Computed values

V4SbTe8 (F-43m)
functional: r²SCAN+rVV10
states at the Fermi level per eV per atom of its element (V 3d): 1.75
states at the Fermi level per eV per atom of its element (Sb 5s): 0.12
states at the Fermi level per eV per atom of its element (Sb 5p): 0.40
states at the Fermi level per eV per atom of its element (Te 5s): 0.020
states at the Fermi level per eV per atom of its element (Te 5p): 0.21

orthorhombic Sr2Ag5In4 (No. 69)
functional: r²SCAN
states at the Fermi level per eV per atom of its element (Sr 4d): 0.45
states at the Fermi level per eV per atom of its element (Ag 4d): 0.042
states at the Fermi level per eV per atom of its element (In 5s): 0.067
states at the Fermi level per eV per atom of its element (In 5p): 0.50

orthorhombic Rh3Te2 (No. 63)
functional: r²SCAN
states at the Fermi level per eV per atom of its element (Rh 4d): 0.79
states at the Fermi level per eV per atom of its element (Te 5s): 0.052
states at the Fermi level per eV per atom of its element (Te 5p): 0.28

monoclinic FeNi4Ir2 (No. 12)
functional: r²SCAN
states at the Fermi level per eV per atom of its element (Fe 3d): 0.58
states at the Fermi level per eV per atom of its element (Ni 3d): 0.89
states at the Fermi level per eV per atom of its element (Ir 5d): 0.85

orthorhombic Mg2Ni (No. 70)
functional: r²SCAN
states at the Fermi level per eV per atom of its element (Ni 3d): 0.43

monoclinic La6C2O3N (No. 12)
functional: r²SCAN
states at the Fermi level per eV per atom of its element (La 5d): 0.27
states at the Fermi level per eV per atom of its element (La 4f): 0.031
states at the Fermi level per eV per atom of its element (C 2p): 0.077
states at the Fermi level per eV per atom of its element (O 2p): 0.025
states at the Fermi level per eV per atom of its element (N 2p): 0.028

monoclinic Sr12P5N2 (No. 12)
functional: r²SCAN+rVV10
states at the Fermi level per eV per atom of its element (Sr 4d): 0.20
states at the Fermi level per eV per atom of its element (P 3p): 0.076
states at the Fermi level per eV per atom of its element (N 2p): 0.032

orthorhombic Mo2CrB2 (No. 71)
functional: r²SCAN
states at the Fermi level per eV per atom of its element (Mo 4d): 0.64
states at the Fermi level per eV per atom of its element (Cr 3d): 1.33
states at the Fermi level per eV per atom of its element (B 2p): 0.078

cubic erbium monoantimonide (No. 221)
functional: r²SCAN+rVV10
states at the Fermi level per eV per atom of its element (Er 5d): 0.49
states at the Fermi level per eV per atom of its element (Sb 5s): 0.011
states at the Fermi level per eV per atom of its element (Sb 5p): 0.32

triclinic Sc3MgZr4 (No. 2)
functional: r²SCAN
states at the Fermi level per eV per atom of its element (Sc 3d): 1.18
states at the Fermi level per eV per atom of its element (Zr 4d): 0.87

monoclinic In5Al (No. 8)
functional: r²SCAN
states at the Fermi level per eV per atom of its element (In 5s): 0.12
states at the Fermi level per eV per atom of its element (In 5p): 0.30
states at the Fermi level per eV per atom of its element (Al 3p): 0.31

orthorhombic Zr3Pd4P3 (No. 62)
functional: r²SCAN
states at the Fermi level per eV per atom of its element (Zr 4d): 0.92
states at the Fermi level per eV per atom of its element (Pd 4d): 0.28
states at the Fermi level per eV per atom of its element (P 3p): 0.14

tetragonal ScRu2RhC (No. 123)
functional: r²SCAN
states at the Fermi level per eV per atom of its element (Sc 3d): 0.050
states at the Fermi level per eV per atom of its element (Ru 4d): 0.66
states at the Fermi level per eV per atom of its element (Rh 4d): 0.34
states at the Fermi level per eV per atom of its element (C 2p): 0.024

Sr4Pd2Pt (R-3m)
functional: r²SCAN
states at the Fermi level per eV per atom of its element (Sr 4d): 0.42
states at the Fermi level per eV per atom of its element (Pd 4d): 0.090
states at the Fermi level per eV per atom of its element (Pt 5d): 0.12

tetragonal Ni6AsTe2 (No. 107)
functional: r²SCAN
states at the Fermi level per eV per atom of its element (Ni 3d): 0.64
states at the Fermi level per eV per atom of its element (As 4s): 0.043
states at the Fermi level per eV per atom of its element (As 4p): 0.37
states at the Fermi level per eV per atom of its element (Te 5s): 0.026
states at the Fermi level per eV per atom of its element (Te 5p): 0.39

Ti2Pt3Al (Cmmm)
functional: r²SCAN
states at the Fermi level per eV per atom of its element (Ti 3d): 1.13
states at the Fermi level per eV per atom of its element (Pt 5d): 0.41
states at the Fermi level per eV per atom of its element (Al 3p): 0.21

tetragonal BaAu4Zn2 (No. 139)
functional: r²SCAN
states at the Fermi level per eV per atom of its element (Ba 5d): 0.50
states at the Fermi level per eV per atom of its element (Au 5d): 0.044
states at the Fermi level per eV per atom of its element (Zn 3d): 0.004

orthorhombic niobium(II) sulfide (No. 62)
functional: r²SCAN
states at the Fermi level per eV per atom of its element (Nb 4d): 1.15
states at the Fermi level per eV per atom of its element (S 3p): 0.084

orthorhombic ScZr (No. 63)
functional: r²SCAN
states at the Fermi level per eV per atom of its element (Sc 3d): 0.84
states at the Fermi level per eV per atom of its element (Zr 4d): 0.75

orthorhombic Sr4RhGa3 (No. 25)
functional: r²SCAN
states at the Fermi level per eV per atom of its element (Sr 4d): 0.43
states at the Fermi level per eV per atom of its element (Rh 4d): 0.42
states at the Fermi level per eV per atom of its element (Ga 4s): 0.022
states at the Fermi level per eV per atom of its element (Ga 4p): 0.76

Mg7Sb (Fm-3m)
functional: r²SCAN
states at the Fermi level per eV per atom of its element (Sb 5s): 0.018
states at the Fermi level per eV per atom of its element (Sb 5p): 0.39

tetragonal Lu2BiO2 (No. 139)
functional: r²SCAN
states at the Fermi level per eV per atom of its element (Lu 5d): 0.050
states at the Fermi level per eV per atom of its element (Lu 4f): 0.001
states at the Fermi level per eV per atom of its element (Bi 6s): 0.016
states at the Fermi level per eV per atom of its element (Bi 6p): 0.37
states at the Fermi level per eV per atom of its element (O 2p): 0.009

tetragonal CrFeNi2 (No. 123)
functional: r²SCAN
states at the Fermi level per eV per atom of its element (Cr 3d): 0.29
states at the Fermi level per eV per atom of its element (Fe 3d): 0.89
states at the Fermi level per eV per atom of its element (Ni 3d): 0.29

La2AgO2 (I4/mmm)
functional: r²SCAN
states at the Fermi level per eV per atom of its element (Ag 4d): 0.016
states at the Fermi level per eV per atom of its element (La 5d): 0.40
states at the Fermi level per eV per atom of its element (La 4f): 0.058
states at the Fermi level per eV per atom of its element (O 2p): 0.028